DFT results

CoBr$_2$·6H$_2$O (C2/m) was studied in r2SCAN+U+rVV10, where its NN O–H separation equals 0.97 Å, its NN Co–O separation equals 2.07 Å and its NN H–Br separation equals 2.29 Å.